First-principles data

When orthorhombic intermetallic NbSn2 [Fddd, orthorhombic] (partner: MgO(001), face: (0 1 3)) is calculated with r²SCAN+rVV10, the work of adhesion to MgO(001) by r2SCAN+rVV10 is 0.51 J/m².
When an Im-3m Li(110)/Cmcm Zr3AlN(021) stack, fit 4 is calculated with r²SCAN+rVV10, the work of separation is 1.86 J/m², the shortest distance across is 2.12 Å and the contact potential is -1.25 eV.
When a Fm-3m ScS(100)/P-3m1 ZrSe2(0001) stack is calculated with r²SCAN+rVV10, the shortest distance across is 2.71 Å and the interface dipole is -2.43 eV.
We ran r²SCAN+rVV10 on a F-43m YPtSb(110)/I-42d CuInS2(110) stack and found that its work of separation is 1.24 J/m², its shortest distance across is 2.56 Å and its interface dipole is -1.04 eV.
We ran r²SCAN+rVV10 on a P4/mmm MnAl(001)/P6_3/mmc La(0001) stack and found that its work of separation is 2.59 J/m², its shortest distance across is 3.11 Å and its contact potential is 1.11 eV.
When orthorhombic MoCoP (molybdenum cobalt phosphide) [Pnma, orthorhombic] is calculated with r2SCAN (remark: the magnetic order is undecided), the largest atomic moment is 0.38 μB, the magnetisation is 0.04 T, the size of the spin polarisation at Fermi level is 38 % and the lead of parallel spins over the best other order is 3 meV per magnetic atom.
When an I4/mmm Sr3Ti2O7(001)/Fm-3m KCl(100) stack is calculated with r²SCAN+rVV10, the work of separation is 0.300 J/m², the shortest distance across is 2.72 Å and the interface dipole is 0.0523 eV.
When a P6_3/mmc Ru(0001)/P6/mmm BaAg5(0001) stack is calculated with r²SCAN+rVV10, the work of separation is 2.72 J/m², the shortest distance across is 2.64 Å and the contact potential is 0.830 eV.
When the P6_3/mmc Mg(10-10)/Pnma SrCaSn(101) interface, fit 2 is calculated with r²SCAN+rVV10 with HSE06 band edges (remark: this method failed a lab check: a barrier's change between two metals on one substrate), the electron barrier is 0.0912 eV and the hole barrier is 0.528 eV.
We ran r²SCAN+rVV10 on the Ir(111)/orthorhombic perovskite-structured CaTiO3(001) interface (remark: this method failed a lab check: a work of adhesion's change between two substrates) and found that its work of separation is 1.09 J/m², its work of adhesion (at most twice the metal's surface energy) is 1.09 J/m² and its contact angle is 129 degrees.
We ran r²SCAN+rVV10 with HSE06 band edges on the R-3m PdCoO2(01-12)/R-3 ScCl3(0001) interface (remark: this method failed a lab check: a barrier's change between two metals on one substrate) and found that its electron barrier is 0.938 eV and its hole barrier is 4.21 eV.
When a Fm-3m Pd(100)/I4/mmm Sr2ZnN2(001) stack, fit 2 is calculated with r²SCAN+rVV10 (remark: this method failed a lab check: work of separation), the work of separation is 1.57 J/m².
When a P4/mcc NbTe4(100)/Fm-3m TaN(100) stack is calculated with r²SCAN+rVV10, the work of separation is 0.990 J/m², the shortest distance across is 2.92 Å and the contact potential is 1.72 eV.
When P6/mmm ThNi2(10-10) on Fm-3m Cu(111), fit 4 is calculated with r²SCAN+rVV10, the work of separation is 3.45 J/m², the shortest distance across is 2.30 Å and the contact potential is -0.595 eV.
When the Sc/InP(001) interface is calculated with r2SCAN, the interface energy is -3.01 J/m².
When Fm-3m Al(111) on R-3 MgTiO3(01-12), fit 3 is calculated with r²SCAN+rVV10 with HSE06 band edges (remark: this method failed a lab check: a barrier's change between two metals on one substrate), the electron barrier is 0.904 eV and the hole barrier is 4.36 eV.